Simulation summary

compound & space group & functional & result \\
\hline
LaHfAs2 & R-3m & r2SCAN meta-GGA & field gradient Vzz (La) -0.41 ×10²¹ V/m²; field gradient's asymmetry (La) 0.00; quadrupole coupling size (La) 2.06 MHz; highest NQR line (La) 0.442 MHz; field gradient Vzz (Hf) -3.91 ×10²¹ V/m²; field gradient's asymmetry (Hf) 0.00 \\
Zr3Fe2Si3 & Cmcm & r2SCAN meta-GGA & field gradient Vzz (Fe) 1.23 ×10²¹ V/m²; field gradient's asymmetry (Fe) 0.52 \\
matlockite lead chlorofluoride & - & r2SCAN meta-GGA & field gradient Vzz (Pb) 3.64 ×10²¹ V/m²; field gradient's asymmetry (Pb) 0.00; field gradient Vzz (Cl) -2.95 ×10²¹ V/m²; field gradient's asymmetry (Cl) 0.00; quadrupole coupling size (Cl) 5.83 MHz; highest NQR line (Cl) 2.92 MHz \\
La5PdGa2 & Pbam, no. 55 & r2SCAN meta-GGA & field gradient Vzz (Pd) 9.22 ×10²¹ V/m²; field gradient's asymmetry (Pd) 0.81; quadrupole coupling size (Pd) 147 MHz; highest NQR line (Pd) 40.2 MHz; field gradient Vzz (Ga) 2.87 ×10²¹ V/m²; field gradient's asymmetry (Ga) 0.11 \\
La2Zn3AlGe4 & P-4m2, no. 115 & r2SCAN meta-GGA & field gradient Vzz (La) 0.38 ×10²¹ V/m²; field gradient's asymmetry (La) 0.75; quadrupole coupling size (La) 1.89 MHz; highest NQR line (La) 0.382 MHz; field gradient Vzz (Al) -2.06 ×10²¹ V/m²; field gradient's asymmetry (Al) 0.00 \\
Nb6MoNi & I4/mmm, no. 139 & r2SCAN meta-GGA & field gradient Vzz (Mo) -14.6 ×10²¹ V/m²; field gradient's asymmetry (Mo) 0.00; quadrupole coupling size (Mo) 7.78 MHz; highest NQR line (Mo) 2.33 MHz; field gradient Vzz (Ni) -2.16 ×10²¹ V/m²; field gradient's asymmetry (Ni) 0.00 \\
K2PdI4 & I4/mmm & r2SCAN+rVV10 & field gradient Vzz (K) -0.24 ×10²¹ V/m²; field gradient's asymmetry (K) 0.00; quadrupole coupling size (K) 0.345 MHz; highest NQR line (K) 0.173 MHz; field gradient Vzz (I) 52.3 ×10²¹ V/m²; field gradient's asymmetry (I) 0.11 \\
Mg2CdZn2Se5 & Imm2, no. 44 & r2SCAN+rVV10 & field gradient Vzz (Mg) -0.193 ×10²¹ V/m²; field gradient's asymmetry (Mg) 0.64; quadrupole coupling size (Mg) 0.930 MHz; highest NQR line (Mg) 0.261 MHz; field gradient Vzz (Cd) -2.45 ×10²¹ V/m²; field gradient's asymmetry (Cd) 0.40 \\
ε-Cu3Sb & Pmmn & r2SCAN meta-GGA & field gradient Vzz (Sb) 9.51 ×10²¹ V/m²; field gradient's asymmetry (Sb) 0.44; quadrupole coupling size (Sb) 125 MHz; highest NQR line (Sb) 36.1 MHz \\
NaIBr4 & C2/c, no. 15 & r2SCAN+rVV10 & field gradient Vzz (Na) -0.28 ×10²¹ V/m²; field gradient's asymmetry (Na) 0.75; quadrupole coupling size (Na) 0.705 MHz; highest NQR line (Na) 0.384 MHz; field gradient Vzz (I) -159 ×10²¹ V/m²; field gradient's asymmetry (I) 0.01 \\
Sr4BiO7 & P21, no. 4 & r2SCAN meta-GGA & field gradient Vzz (Bi) -12.6 ×10²¹ V/m²; field gradient's asymmetry (Bi) 0.75; quadrupole coupling size (Bi) 128 MHz; highest NQR line (Bi) 20.4 MHz \\
Li5TcN4 & Pmmn & r2SCAN meta-GGA & field gradient Vzz (Tc) 4.24 ×10²¹ V/m²; field gradient's asymmetry (Tc) 0.42; quadrupole coupling size (Tc) 13.2 MHz; highest NQR line (Tc) 2.17 MHz \\
Ag2In2TeS3 & C2, no. 5 & r2SCAN+rVV10 & field gradient Vzz (Ag) 4.42 ×10²¹ V/m²; field gradient's asymmetry (Ag) 0.54; field gradient Vzz (In) 1.17 ×10²¹ V/m²; field gradient's asymmetry (In) 0.45; quadrupole coupling size (In) 21.8 MHz; highest NQR line (In) 3.58 MHz \\
Ti2CoAl3 & P63/mmc, no. 194 & r2SCAN meta-GGA & field gradient Vzz (Ti) 0.65 ×10²¹ V/m²; field gradient's asymmetry (Ti) 0.00; quadrupole coupling size (Ti) 3.87 MHz; highest NQR line (Ti) 0.829 MHz; field gradient Vzz (Co) -0.09 ×10²¹ V/m²; field gradient's asymmetry (Co) 0.00 \\
Sc6Se2S3 & C2/m & r2SCAN meta-GGA & field gradient Vzz (Se) 0.22 ×10²¹ V/m²; field gradient's asymmetry (Se) 0.76 \\
La5In2Sb & I4/mcm, no. 140 & r2SCAN meta-GGA & field gradient Vzz (In) -8.81 ×10²¹ V/m²; field gradient's asymmetry (In) 0.37; quadrupole coupling size (In) 164 MHz; highest NQR line (In) 27.1 MHz; field gradient Vzz (Sb) -10.2 ×10²¹ V/m²; field gradient's asymmetry (Sb) 0.00 \\
RhRuSe4 & P21/c & r2SCAN meta-GGA & field gradient Vzz (Rh) -3.22 ×10²¹ V/m²; field gradient's asymmetry (Rh) 0.27; field gradient Vzz (Ru) -4.54 ×10²¹ V/m²; field gradient's asymmetry (Ru) 0.22; quadrupole coupling size (Ru) 50.5 MHz; highest NQR line (Ru) 15.0 MHz \\
TlBa2CuHgO5 & I4mm, no. 107 & r2SCAN+U & field gradient Vzz (Tl) -50.6 ×10²¹ V/m²; field gradient's asymmetry (Tl) 0.00; field gradient Vzz (Cu) -12.0 ×10²¹ V/m²; field gradient's asymmetry (Cu) 0.00; quadrupole coupling size (Cu) 63.8 MHz; highest NQR line (Cu) 31.9 MHz \\
C2O2Cl2 & Pbca, no. 61 & r2SCAN+rVV10 & field gradient Vzz (Cl) 32.1 ×10²¹ V/m²; field gradient's asymmetry (Cl) 0.39; quadrupole coupling size (Cl) 63.4 MHz; highest NQR line (Cl) 32.5 MHz \\
NaInSeS & I212121, no. 24 & r2SCAN+rVV10 & field gradient Vzz (Na) 1.03 ×10²¹ V/m²; field gradient's asymmetry (Na) 0.61; quadrupole coupling size (Na) 2.58 MHz; highest NQR line (Na) 1.37 MHz; field gradient Vzz (In) 6.41 ×10²¹ V/m²; field gradient's asymmetry (In) 0.29 \\
C12H14Br2SiZr & C2/c & r2SCAN+rVV10 & field gradient Vzz (Br) 17.5 ×10²¹ V/m²; field gradient's asymmetry (Br) 0.71; quadrupole coupling size (Br) 130 MHz; highest NQR line (Br) 70.5 MHz \\
AgGeTe4 & P21/m, no. 11 & r2SCAN+rVV10 & field gradient Vzz (Ag) 4.69 ×10²¹ V/m²; field gradient's asymmetry (Ag) 0.98; field gradient Vzz (Ge) -5.05 ×10²¹ V/m²; field gradient's asymmetry (Ge) 0.26; quadrupole coupling size (Ge) 23.9 MHz; highest NQR line (Ge) 3.96 MHz \\
Rb2LiGaF6 & R-3m, no. 166 & r2SCAN meta-GGA & field gradient Vzz (Li) 0.059 ×10²¹ V/m²; field gradient's asymmetry (Li) 0.00; quadrupole coupling size (Li) 0.057 MHz; highest NQR line (Li) 0.028 MHz \\
YMg2Al & P4/mmm, no. 123 & r2SCAN meta-GGA & field gradient Vzz (Al) 1.96 ×10²¹ V/m²; field gradient's asymmetry (Al) 0.00; quadrupole coupling size (Al) 6.96 MHz; highest NQR line (Al) 2.09 MHz \\